{"formula": "M-phase (P21/c) HfO2 (111) film with 6 layers of metal ions and vacuum on both sides", "case": "clean surfaces, 2 La substituting for Hf and 1 O vacancy per 49 Å² cell, dopants in the subsurface (second) cation layer", "xc": "r²SCAN on r²SCAN+rVV10 geometries", "remark": "not checked against measurements", "ΔE_sol(La) (hex. La2O3 in, monoclinic HfO2 out) [eV per La]": 0.196, "Δ(E_vac,near − E_vac,far) on doping (faces near to and far from the dopants) [eV]": -0.89}
{"formula": "freestanding (100)-oriented ZrO2 thin film 6 cation layers thick, cut from the ferroelectric orthorhombic Pca2_1 phase", "case": "polarization along c, 1×2 supercell of 51 Å², unpassivated, 1 La on Zr sites and 1 F on O sites, dopants in the first subsurface cation layer", "xc": "LDA on r²SCAN+rVV10 geometries", "remark": "not checked against measurements", "La dopant solution energy vs. hexagonal La2O3 and HF taken in and monoclinic ZrO2 and H2O expelled [eV per La]": -1.251, "Δ(E_vac,near − E_vac,far) on doping (faces near to and far from the dopants) [eV]": 0.50}